DFT results

Within HSE12s, the (010) face of Fe5As (#65) (11.8 Å thin film) (remark: doubtful: it includes the strain energy of another functional's geometry) is found to have a surface energy of 2.2 J/m2.
Within r2SCAN, titanium-site ruthenium in Ti2NbVO8 (#71) (1 of 8 replaced) (remark: doubtful) is found to have a substitution energy of 6.4 eV.
Within r2SCAN, the (11-20) face of RuTlF6 (#166) (11.5 Å thin film) is found to have an ionization energy of 8.3 eV.
Within PBEsol, a neutral Ca vacancy in Ca2FeSbO6 (P21/c) (40-atom cell, from the pure elements) (remark: not the ground state) is found to have a defect formation energy of 7.4 eV.